PBEsol ΔSCF on r²SCAN+rVV10 geometries run on bare Cu(100), C atom (bonded to 2 H and C, and to Cu of the surface; one of 2 alike) of intact adsorbed C2H4, coverage 0.99 per nm² finished: C 1s core-level binding energy (CLBE, Fermi-level reference, aligned to one measured peak) = 284.10 eV
hybrid DFT (HSE06) run on O vacancy complexed with NH near the o-HfO2(100)/a-SiO2 heterointerface, 0.7 Å beyond interface 1, inside orthorhombic HfO2 (remark: one site in one model; this method missed its lab check) finished: isotropic N-14 hyperfine coupling constant of the atom with the largest spin density, charge state +1 = 27.9 MHz
r²SCAN with HSE06 band edges + a hydrogenic model with r²SCAN's band mass run on Aurivillius-phase Ta2Bi2SrO9 (space group Cmc21), lithium interstitial (remark: a lower state may be missing; the host's gap is unsure) finished: (+/0) level relative to the valence band maximum = 3.77 eV, (+/0) level's depth below the conduction band minimum = 0.00 eV
r²SCAN+rVV10 run on (001)-oriented polar orthorhombic Hf0.5Zr0.5O2 (space group Pca2_1) between short-circuited (110)-oriented tungsten electrodes, 8 cation monolayers, chemically ordered alloy, epitaxially strained bcc W, ideal abrupt monodomain, nonpolar reference cubic fluorite, P up from the bottom to the top electrode, single interstitial O between cation planes 4 and 5 (from the bottom), one per 79 Å² of cell area, charge-neutral, planes counted from the interface P points away from (the bottom) (remark: not checked against measurements) finished: band shift ΔE in cation layer 7 (defective minus pristine, Fermi levels aligned) = 0.00 eV, band shift ΔE in cation layer 8 (defective minus pristine, Fermi levels aligned) = 0.00 eV
hybrid DFT (HSE06) run on tetragonal perovskite TiBaO3, copper-on-titanium substitution, μi = μi(pure element) for every species (remark: the perfect host is probably unstable at 0 K; not converged with the cell's size; a hybrid suits this metal reservoir poorly; not checked against measurements) finished: E_form at the VBM (q = +1) = 9.93 eV
optB88-vdW//rev-vdW-DF2 run on Ti(C6H6)2 on Si-terminated C54 TiSi2(111) with a preadsorbed iodine density of 5.5 × 10¹⁴ atoms/cm², supercell area of 1.82 nm² (remark: the same calculation in rev-vdW-DF2 missed its lab check on clean surfaces; it binds differently on the clean surface) finished: change in adsorbate binding energy from the clean surface (positive = weakened, negative = strengthened) = -0.26 eV
DD-RSH-CAM run on indium aluminum phosphide (InAl3P4) (space group P-43m), palladium-on-aluminum substitution, ordered alloy finished: zero-phonon line for electron capture in charge state 0 = 1.48 eV, lattice relaxation energy for electron capture by the 0 charge state = 0.23 eV, average vibrational quantum for electron capture by a centre of charge 0 = 34 meV, HR factor S, lower limit (e⁻ capture, charge state 0) = 6.9, classical energy barrier to non-radiative electron capture by the defect in charge state 0 = 1.68 eV, emission peak energy for radiative electron capture in charge state 0 = 1.25 eV
DFT (r2SCAN) run on GaN (space group P63mc), Mn on Ga's site at the threading edge (a-type) dislocation, Burgers vector 1/3⟨11-20⟩, line along [0001], glide plane (1-100), core structure: 8 ring, one defect per 10.4 Å of line (remark: this method missed its lab check in Si; the clean core has a lower form, which was corrected for) finished: binding energy to the dislocation (positive = attractive) at a Fermi level 0.5 eV above the VBM = 1.83 eV, binding energy to the dislocation (positive = attractive) at a Fermi level 2.03 eV above the VBM = 1.36 eV
B3LYP-D4/C-PCM run on the intermediate in the aqueous oxidation of the Ge-Sn bond of Ge(OH)3-SnH3 (a cluster model of GeSn) by peracetic acid, 3 further explicit waters, etchant at 1 mol/L, multistep oxidation; at this point: adduct finished: Ge-Sn bond distance (bond to the leaving group) = 2.638 Å
DFT (r2SCAN) run on BN (space group F-43m), interstitial In, in the lowest form on its migration path (remark: not checked against measurements) finished: relaxation volume in charge state +1 with the Fermi level at the valence band maximum = 27.0 Å^3, defect relaxation volume in charge state +1 at EF = E_CBM = 27.6 Å^3
DFT (r2SCAN) run on Mo interstitial in a-Y2Si2O7, q = +1, ensemble mean over amorphous models, lowest-energy site in each (remark: this method missed its lab check; a learned potential made the glass) finished: first-neighbour distance of the Mo atom = 2.02 Å
DFT (LDA) run on polar o-HfO2 co-doped on the cation sublattice with Y (3.12%) and P (3.12%), stress-free, single Hf30YPO64 special quasirandom structure, collective polarization reversal through the nonpolar tetragonal intermediate (remark: not checked against measurements) finished: energy of the switched state relative to the initial state, with the dopant sites unchanged = -1.9 meV per formula unit, Ps along c (ΔP/2) = 50.0 μC cm⁻²
r²SCAN on r²SCAN+rVV10 geometries run on bare Pt(111) slab, surface Pt atom (bonded to 9 Pt, and to Cl of the adsorbate; 0.1 Å above the adsorbate-free surface's top heavy atom; one of 2 alike) beside intact adsorbed HfCl4, adsorbed at an areal density of 0.94/nm² finished: ground-state partial charge on Pt from Bader analysis = 0.05 e, Bader charge of Pt with the core hole (hole charge included) = 0.09 e
DD-RSH-CAM run on Bi3SbTe6 (space group R-3m), germanium-on-tellurium substitution, chemically ordered alloy, 6c position with a first shell of 3 Bi at a mean radius of 3.07 Å (remark: a charge may not be stable; spin-orbit coupling matters here, and is left out; this method missed its lab check) finished: (4+/2-) level relative to the valence band maximum = 0.09 eV, (4+/2-) level's depth below the conduction band minimum = 0.47 eV
BEEF-vdW on rev-vdW-DF2 geometries run on adsorbate-free Al(111) surface, ordered monolayer of the amine C4H11N (R-NH2 → RNH2*, R = butyl), 1-molecule cell, 4.84 molecules/nm² (remark: this kind of calculation missed its lab check; such changes were mostly too negative; a thicker slab binds a little more weakly; its size may be too small, as electrons can leak through the layer) finished: work function change upon coating = -2.35 eV
PBEsol ΔSCF on r²SCAN+rVV10 geometries run on (001)-oriented monoclinic HfO2 after surface hydroxylation (7.6 × 10¹⁴ OH/cm² in bridging sites), surface O atom (bonded to Hf, and to C of the adsorbate; 0.9 Å above the adsorbate-free surface's top heavy atom) beside intact adsorbed CO2, adsorbed at an areal density of 0.95/nm² (remark: its lab check passed, but had no case like this; a bond of the surface opens) finished: O 1s binding energy (referenced to the vacuum level of the adsorbate-free surface, calibrated to one measured line) = 536.61 eV, ΔEB(O 1s) relative to the substrate line = 1.21 eV